DFT results

Dy2SiTe (space group R3m) / DFT (PBEsol) / ρ$_{calc}$ 7.69 g/cm3 / density of states at the Fermi level 0.30 per eV per atom